Relaxed structures from a DFT study of ZrCl4 adsorbed on bare amorphous Al2O3

They can include metastable forms and reference structures, such as a clean host or a free molecule. Learned potentials proposed many of the starting structures, and made any amorphous part.

A slab (Al36Cl4H6O57Zr), relaxed in r2SCAN+rVV10 with the first 52 atoms held:
104
Lattice="10.3634 0 0 -0.0736 10.699 0 0 0 31" pbc="T T F"
H 0.559 4.656 5
H 9.607 0.713 5.199
H 5.632 10.403 5.731
O 0.467 5.129 5.829
O 9.748 10.666 5.761
H 9.216 6.821 6.071
O 5.081 10.394 6.52
H 5.85 3.325 6.611
H 1.074 0.032 6.696
O 8.667 6.339 6.703
O 9.895 2.857 6.856
O 7.309 9.059 6.923
O 7.394 1.112 7.008
O 5.21 2.731 7.013
O 2.407 3.369 7.13
Al 9.449 4.684 7.081
Al 1.776 5.05 7.104
O 2.843 6.349 7.106
Al 8.641 10.293 7.097
O 1.708 0.529 7.281
Al 1.059 2.227 7.485
Al 5.694 1.061 7.626
O 7.882 4.029 7.639
O 9.609 8.793 7.656
Al 8.473 2.212 7.85
Al 5.698 9.097 7.78
Al 8.071 7.673 7.858
O 3.776 9.044 8.201
Al 3.864 3.176 8.336
O 0.419 4.942 8.326
O 9.387 0.712 8.424
Al 3.141 7.388 8.432
O 4.031 1.361 8.509
O 6.329 7.542 8.528
Al 2.936 10.63 8.5
O 5.972 10.427 8.972
Al 6.879 4.149 9.114
O 0.801 2.328 9.245
O 5.134 4.168 9.174
Al 10.305 8.272 9.16
O 1.593 7.613 9.329
O 9.011 7.104 9.36
O 7.605 2.534 9.503
O 2.728 4.054 9.619
Al 0.226 0.58 9.739
O 4.096 6.629 9.674
Al 0.954 4.024 9.782
O 1.936 10.629 9.955
O 7.274 5.504 10.122
Al 5.875 6.843 10.183
O 9.971 9.604 10.252
Al 4.009 4.947 10.604
Al 5.849 10.139 10.675
Al 8.951 6.04 10.772
Al 8.112 1.867 11.031
O 10.125 4.601 10.965
Al 1.855 7.173 11.047
O 6.23 8.415 11.149
O 9.791 1.391 11.171
O 7.27 0.363 11.404
O 0.106 7.292 11.468
O 2.455 5.615 11.617
O 5.202 5.956 11.643
O 4.376 10.563 11.586
O 4.553 3.446 11.709
Al 2.474 10.375 11.696
O 2.558 8.508 11.94
Al 10.102 8.962 11.909
O 2.236 1.455 12.336
O 8.544 5.754 12.523
O 0.773 10.23 12.53
O 7.585 2.689 12.579
Al 0.414 1.273 12.682
O 8.527 8.964 12.723
Al 3.44 2.601 12.843
Al 9.941 4.611 12.793
Al 6.85 8.382 12.811
Al 5.896 3.206 12.876
Al 7.89 10.603 12.998
O -0.02 2.946 13.259
Al 4.851 0.037 13.371
Al 2.386 5.37 13.387
Al 5.095 6.062 13.361
O 4.95 1.795 13.559
O 6.356 9.945 13.588
O 9.152 0.842 13.776
O 6.078 4.657 13.843
O 0.689 5.573 13.757
O 6.463 7.091 13.845
Al 2.674 8.361 13.766
O 2.97 3.87 13.868
O 3.512 6.695 13.901
O 3.506 9.836 14.043
Al 8.818 2.542 14.119
Al 7.638 5.704 14.069
O 1.124 8.135 14.485
O 8.593 4.229 14.581
Al 0.181 6.813 14.925
O 8.84 6.521 15.287
Cl 8.836 2.245 16.431
Zr 8.811 4.833 16.637
Cl 6.511 5.358 16.821
Cl 0.859 5.795 16.809
Cl 9.084 4.487 18.964

A slab (Al36Cl4H6O57Zr), relaxed in r2SCAN+rVV10 with the first 52 atoms held:
104
Lattice="10.3634 0 0 -0.0736 10.699 0 0 0 31" pbc="T T F"
H 0.559 4.656 5
H 9.607 0.713 5.199
H 5.632 10.403 5.731
O 0.467 5.129 5.829
O 9.748 10.666 5.761
H 9.216 6.821 6.071
O 5.081 10.394 6.52
H 5.85 3.325 6.611
H 1.074 0.032 6.696
O 8.667 6.339 6.703
O 9.895 2.857 6.856
O 7.309 9.059 6.923
O 7.394 1.112 7.008
O 5.21 2.731 7.013
O 2.407 3.369 7.13
Al 9.449 4.684 7.081
Al 1.776 5.05 7.104
O 2.843 6.349 7.106
Al 8.641 10.293 7.097
O 1.708 0.529 7.281
Al 1.059 2.227 7.485
Al 5.694 1.061 7.626
O 7.882 4.029 7.639
O 9.609 8.793 7.656
Al 8.473 2.212 7.85
Al 5.698 9.097 7.78
Al 8.071 7.673 7.858
O 3.776 9.044 8.201
Al 3.864 3.176 8.336
O 0.419 4.942 8.326
O 9.387 0.712 8.424
Al 3.141 7.388 8.432
O 4.031 1.361 8.509
O 6.329 7.542 8.528
Al 2.936 10.63 8.5
O 5.972 10.427 8.972
Al 6.879 4.149 9.114
O 0.801 2.328 9.245
O 5.134 4.168 9.174
Al 10.305 8.272 9.16
O 1.593 7.613 9.329
O 9.011 7.104 9.36
O 7.605 2.534 9.503
O 2.728 4.054 9.619
Al 0.226 0.58 9.739
O 4.096 6.629 9.674
Al 0.954 4.024 9.782
O 1.936 10.629 9.955
O 7.274 5.504 10.122
Al 5.875 6.843 10.183
O 9.971 9.604 10.252
Al 4.009 4.947 10.604
Al 5.848 10.139 10.675
Al 8.953 6.04 10.772
Al 8.113 1.866 11.03
O 10.124 4.6 10.967
Al 1.855 7.173 11.047
O 6.229 8.415 11.149
O 9.79 1.39 11.171
O 7.269 0.363 11.405
O 0.106 7.292 11.467
O 2.456 5.615 11.616
O 5.203 5.955 11.643
O 4.375 10.563 11.587
O 4.552 3.445 11.709
Al 2.474 10.374 11.696
O 2.558 8.508 11.941
Al 10.102 8.961 11.909
O 2.236 1.454 12.337
O 8.543 5.758 12.521
O 0.773 10.229 12.531
O 7.585 2.689 12.578
Al 0.413 1.272 12.683
O 8.526 8.963 12.722
Al 3.439 2.6 12.843
Al 9.937 4.61 12.797
Al 6.849 8.381 12.81
Al 5.894 3.206 12.876
Al 7.89 10.601 12.998
O -0.021 2.943 13.258
Al 4.85 0.036 13.372
Al 2.386 5.369 13.386
Al 5.095 6.06 13.361
O 4.95 1.794 13.559
O 6.356 9.944 13.589
O 9.152 0.841 13.775
O 6.08 4.657 13.845
O 0.689 5.573 13.755
O 6.462 7.091 13.844
Al 2.674 8.36 13.768
O 2.971 3.87 13.869
O 3.511 6.694 13.902
O 3.506 9.835 14.045
Al 8.811 2.541 14.113
Al 7.639 5.707 14.066
O 1.125 8.133 14.49
O 8.604 4.233 14.571
Al 0.183 6.81 14.927
O 8.84 6.522 15.286
Cl 8.777 2.242 16.421
Zr 8.802 4.832 16.632
Cl 6.508 5.376 16.823
Cl 0.855 5.783 16.808
Cl 9.078 4.471 18.957

A slab (Al36Cl4H6O57Zr), relaxed in r2SCAN+rVV10 with the first 52 atoms held:
104
Lattice="10.3634 0 0 -0.0736 10.699 0 0 0 31" pbc="T T F"
H 0.559 4.656 5
H 9.607 0.713 5.199
H 5.632 10.403 5.731
O 0.467 5.129 5.829
O 9.748 10.666 5.761
H 9.216 6.821 6.071
O 5.081 10.394 6.52
H 5.85 3.325 6.611
H 1.074 0.032 6.696
O 8.667 6.339 6.703
O 9.895 2.857 6.856
O 7.309 9.059 6.923
O 7.394 1.112 7.008
O 5.21 2.731 7.013
O 2.407 3.369 7.13
Al 9.449 4.684 7.081
Al 1.776 5.05 7.104
O 2.843 6.349 7.106
Al 8.641 10.293 7.097
O 1.708 0.529 7.281
Al 1.059 2.227 7.485
Al 5.694 1.061 7.626
O 7.882 4.029 7.639
O 9.609 8.793 7.656
Al 8.473 2.212 7.85
Al 5.698 9.097 7.78
Al 8.071 7.673 7.858
O 3.776 9.044 8.201
Al 3.864 3.176 8.336
O 0.419 4.942 8.326
O 9.387 0.712 8.424
Al 3.141 7.388 8.432
O 4.031 1.361 8.509
O 6.329 7.542 8.528
Al 2.936 10.63 8.5
O 5.972 10.427 8.972
Al 6.879 4.149 9.114
O 0.801 2.328 9.245
O 5.134 4.168 9.174
Al 10.305 8.272 9.16
O 1.593 7.613 9.329
O 9.011 7.104 9.36
O 7.605 2.534 9.503
O 2.728 4.054 9.619
Al 0.226 0.58 9.739
O 4.096 6.629 9.674
Al 0.954 4.024 9.782
O 1.936 10.629 9.955
O 7.274 5.504 10.122
Al 5.875 6.843 10.183
O 9.971 9.604 10.252
Al 4.009 4.947 10.604
Al 5.849 10.139 10.675
Al 8.95 6.041 10.773
Al 8.112 1.867 11.031
O 10.124 4.602 10.964
Al 1.854 7.173 11.047
O 6.23 8.414 11.149
O 9.791 1.391 11.171
O 7.27 0.364 11.404
O 0.105 7.292 11.469
O 2.455 5.615 11.617
O 5.202 5.956 11.643
O 4.375 10.563 11.586
O 4.552 3.446 11.709
Al 2.474 10.375 11.696
O 2.556 8.508 11.94
Al 10.102 8.962 11.91
O 2.236 1.455 12.336
O 8.544 5.752 12.524
O 0.773 10.231 12.531
O 7.586 2.689 12.578
Al 0.414 1.273 12.683
O 8.527 8.965 12.723
Al 3.44 2.6 12.842
Al 9.942 4.611 12.79
Al 6.851 8.381 12.811
Al 5.896 3.206 12.875
Al 7.889 10.604 12.998
O -0.02 2.947 13.258
Al 4.851 0.036 13.371
Al 2.387 5.369 13.387
Al 5.096 6.062 13.361
O 4.951 1.794 13.558
O 6.356 9.945 13.589
O 9.15 0.843 13.778
O 6.076 4.657 13.842
O 0.689 5.572 13.755
O 6.464 7.09 13.845
Al 2.675 8.361 13.767
O 2.969 3.869 13.868
O 3.512 6.694 13.901
O 3.506 9.836 14.043
Al 8.82 2.543 14.121
Al 7.637 5.701 14.071
O 1.126 8.133 14.487
O 8.587 4.226 14.585
Al 0.184 6.81 14.925
O 8.843 6.519 15.288
Cl 8.868 2.249 16.436
Zr 8.812 4.835 16.64
Cl 6.509 5.355 16.814
Cl 0.865 5.784 16.804
Cl 9.074 4.509 18.97

A slab (Al36Cl4H6O57Zr), relaxed in r2SCAN+rVV10 with the first 52 atoms held:
104
Lattice="10.3634 0 0 -0.0736 10.699 0 0 0 31" pbc="T T F"
H 0.559 4.656 5
H 9.607 0.713 5.199
H 5.632 10.403 5.731
O 0.467 5.129 5.829
O 9.748 10.666 5.761
H 9.216 6.821 6.071
O 5.081 10.394 6.52
H 5.85 3.325 6.611
H 1.074 0.032 6.696
O 8.667 6.339 6.703
O 9.895 2.857 6.856
O 7.309 9.059 6.923
O 7.394 1.112 7.008
O 5.21 2.731 7.013
O 2.407 3.369 7.13
Al 9.449 4.684 7.081
Al 1.776 5.05 7.104
O 2.843 6.349 7.106
Al 8.641 10.293 7.097
O 1.708 0.529 7.281
Al 1.059 2.227 7.485
Al 5.694 1.061 7.626
O 7.882 4.029 7.639
O 9.609 8.793 7.656
Al 8.473 2.212 7.85
Al 5.698 9.097 7.78
Al 8.071 7.673 7.858
O 3.776 9.044 8.201
Al 3.864 3.176 8.336
O 0.419 4.942 8.326
O 9.387 0.712 8.424
Al 3.141 7.388 8.432
O 4.031 1.361 8.509
O 6.329 7.542 8.528
Al 2.936 10.63 8.5
O 5.972 10.427 8.972
Al 6.879 4.149 9.114
O 0.801 2.328 9.245
O 5.134 4.168 9.174
Al 10.305 8.272 9.16
O 1.593 7.613 9.329
O 9.011 7.104 9.36
O 7.605 2.534 9.503
O 2.728 4.054 9.619
Al 0.226 0.58 9.739
O 4.096 6.629 9.674
Al 0.954 4.024 9.782
O 1.936 10.629 9.955
O 7.274 5.504 10.122
Al 5.875 6.843 10.183
O 9.971 9.604 10.252
Al 4.009 4.947 10.604
Al 5.85 10.144 10.687
Al 8.943 6.039 10.774
O 10.155 4.635 10.943
Al 8.089 1.852 11.035
O 9.779 1.419 11.144
Al 1.834 7.184 11.051
O 6.243 8.408 11.137
O 7.252 0.359 11.474
O 0.079 7.299 11.498
O 2.427 5.63 11.646
O 5.204 5.967 11.649
O 4.361 10.562 11.578
O 4.522 3.491 11.734
Al 2.46 10.401 11.69
O 2.566 8.516 11.915
Al 10.08 8.991 11.923
O 2.176 1.508 12.301
O 7.534 2.744 12.523
O 0.78 10.249 12.501
O 8.572 5.651 12.554
Al 0.365 1.293 12.679
Al 10.035 4.613 12.735
Al 3.385 2.626 12.829
Al 6.847 8.368 12.801
O 8.516 8.972 12.773
Al 5.848 3.19 12.925
Al 7.838 10.607 13.122
O 10.221 2.978 13.28
Al 4.825 0.043 13.371
Al 2.389 5.399 13.421
Al 5.095 6.069 13.363
O 4.854 1.795 13.517
O 6.29 9.879 13.587
O 9.22 0.839 13.705
Al 2.67 8.392 13.725
O 0.682 5.563 13.846
O 6.499 7.057 13.835
O 2.93 3.883 13.885
O 6.041 4.656 13.903
O 3.516 6.725 13.914
O 3.454 9.875 14.034
Al 8.622 2.494 14.074
Al 7.635 5.634 14.063
O 1.088 8.198 14.38
O 8.453 4.138 14.802
Al 0.134 6.918 14.861
O 8.834 6.483 15.25
Cl 7.144 1.624 15.491
Zr 9.164 4.803 16.536
Cl 0.08 2.838 16.835
Cl 0.823 6.275 16.954
Cl 7.436 4.963 18.087
